crystal  symmetry  system  functional  critical temperature for disordering predicted by a machine-learned interatomic potential's cluster expansion [K]  temperature at which the structure becomes fully disordered in a cluster expansion trained on machine-learning potential energies [K]  antisite concentration at 1000 K from a cluster expansion fitted to a machine-learned potential [%]  ordering energy from an MLIP-based cluster expansion [meV per atom]
HfIr$_{2}$Mn  No. 225  pair: Hf Mn  PET-OMATPES, in a cluster expansion on structures that the potential relaxed and DFT didn't  1250  1320  3.4  47